Formula	Space group	Method	Remark	Energy of mixing from CaNb2Ir2 and CaNb2Pt2 in the I4/mmm structure [meV/atom]
PtIrNb2Ca	Fmm2	HSE06 hybrid DFT	doubtful: the cell and its end members may not have kept one structure	-13.81